Task: estimate the HSE03 result for the (100) surface of WMo2O6 (space group P42/mnm) (9.8 Å film).
Answer: work function 6.30 eV

Q: What does vdW-DF2 give for a (010)-oriented surface of monoclinic Sc3TaNb2C6 (space group C2/m, monoclinic) (14.3 Å slab) (remark: doubtful: it includes the strain energy of another functional's geometry)?
A: The surface energy is 2.67 J/m2.

Task: estimate the HSE12 result for a (100)-oriented surface of tetragonal YCo2BGe (space group I4mm, tetragonal) (3.7 Å slab) (remark: doubtful).
Answer: density of states within about 0.2 eV of the Fermi level 0.211 states/eV per atom

Q: What does PET-OMAD-S (machine-learned potential) give for Sc3RuPt2 (space group P-3m1)?
A: The energy of formation is -1.02 eV/atom.

Q: What does GGA-PBEsol give for the Sb_Te defect (next to 3 Na, 1 Sr and 2 Th) in monoclinic Na2SrThTe4 (space group P2/m, monoclinic) (on 1 of 16 sublattice sites)?
A: The net spin moment of the cell is 1 μB and the largest spin moment on one atom is 0.359 μB.

Q: What does HSE06 give for orthorhombic Cs4Ba2Cl4IBr3 (space group Amm2, orthorhombic) (remark: doubtful)?
A: The hole mass (harmonic mean over directions) is 3.694 m_e.

Task: estimate the HSE06 result for the Ag_Cu defect in monoclinic Cu2HgSiS2Te2 (space group C2, monoclinic) (on 1 of 8 sublattice sites).
Answer: substitution energy 0.28 eV

Task: estimate the r²SCAN result for a (110)-oriented surface of tetragonal MgSc2Hf (space group P4/mmm, tetragonal) (6.8 Å slab).
Answer: mean distance to the nearest neighbour 3.047 Å, distance between the film's outermost nuclei 4.546 Å and shortest distance between two atoms 2.923 Å

Q: What does GGA-PBEsol give for Te substituting for Br in a sheet of NbS2Br2 (1 in 12)?
A: The net spin moment of the cell is 1 μB and the largest spin moment on one atom is 0.378 μB.

Q: What does HSE06 give for the As_P defect in monoclinic NaAlPO4F (space group C2/c, monoclinic) (on 1 of 4 sublattice sites) (remark: doubtful)?
A: The substitution energy is 3.99 eV.

Task: estimate the HSE06 result for a (110)-oriented surface of cubic MgRuIrSn (space group F-43m, cubic) (8.9 Å slab).
Answer: density of states within about 0.2 eV of the Fermi level 0.321 states/eV per atom

Q: What does r²SCAN give for Fe substituting for Co (next to 6 Co, 2 Pd and 4 Pt) in Co5Pt2Pd (space group I4/mmm) (1 in 20) (remark: doubtful: the cells may differ in a second way, such as a distortion that only some of them made, so their differences needn't come from the stated change)?
A: The lattice constant a is 5.290 Å, the lattice constant c is 7.314 Å and the change in volume per atom is -0.403 %.